1. CoGaSn(102) slab (Pnma): r2SCAN meta-GGA specific surface energy 1.00 J m⁻²
2. Ti3WC4(01-18) slab (R-3m): r2SCAN meta-GGA specific surface energy 1.60 J m⁻²
3. švenekite (calcium dihydrogen arsenate), (1-10) facet: r2SCAN+rVV10 specific surface energy 0.55 J m⁻²
4. Y3Si(121) slab (Pnma): r2SCAN meta-GGA specific surface energy 1.19 J m⁻²